formula & method & remark & reaction threshold energy from thermochemistry at 0 K [eV] \\
\hline
gas-phase dissociative ionization e⁻ + AlMe(NCO) → Al(NCO)⁺ + CH3 + 2 e⁻ & r²SCAN-D4//ωB97X-D3(BJ) & not checked against measurements & 10.50 \\